Simulation summary

Q: What does PBEsol give for Li3AgH4Se4 (P2)?
A: The formation enthalpy is -0.48 eV atom⁻¹.

Task: estimate the PBEsol result for Rb2CrCl2Br2 (I4/mmm) (spins alternating (101) planes).
Answer: D(E) averaged from about 0.4 eV below to about 0.4 eV above EF 0.247 states/eV per atom, maximum atom-resolved spin moment 3.556 μB and total energy with respect to the ferromagnetically initialized calculation 130.7 meV per Cr atom

Task: estimate the MACE-MPA-0 (machine-learned potential) result for Hf3Co2Ru2Si5 (Pmm2, No. 25).
Answer: softest optical mode frequency at q = 0 (negative if unstable) 71.72 cm^-1

Q: What does r2SCAN give for stannite Cu2CdGeTe4 ([001] axis strained uniaxially by -1%)?
A: The average Poisson strain is 0.387 %.

Task: estimate the HSE06 result for Ag6AsPSe8 (Pm, No. 6) (remark: doubtful: the cells may differ in a second way, such as a distortion that only some of them made, so their differences needn't come from the stated change).
Answer: calculated band-gap energy 1.11 eV

Task: estimate the MACE-MPA-0 (machine-learned potential) result for NbRh5 (Cmmm, No. 65) (remark: without LO-TO splitting).
Answer: highest-frequency Γ mode without LO–TO splitting 199 cm^-1

Q: What does HSE06 give for Nb3Ru2Mo2 (R-3m, No. 166)?
A: The D(E) averaged from about 0.2 eV below to about 0.2 eV above EF is 0.611 states/eV per atom.

Q: What does r2SCAN give for Ca4Cu4TeSSe4 (P-1, No. 2)?
A: The calculated minimum direct band gap is 1.296 eV.

Q: What does LAK give for Pt2NiAl4 (R-3m, No. 166)?
A: The average volume per atom is 15.0 A^3/atom.

Q: What does revTPSS give for TaNbC2 (P-6m2, No. 187) (5 GPa)?
A: The D(E) averaged from about 0.2 eV below to about 0.2 eV above EF is 0.407 states/eV per atom and the average Fermi velocity is 4.413 10⁵ m/s.

Task: estimate the r²SCAN+rVV10 result for Ge5SiC4 (R3m, No. 160).
Answer: unit-cell parameter a 2.900 Å, lattice constant c 56.24 Å, volumetric mass density 5.341 g/cm3 and average nearest-neighbour interatomic distance 2.013 Å

Q: What does HSE12s give for Nb8Mo (I4/mmm)?
A: The average volume per atom is 17.5 A^3/atom.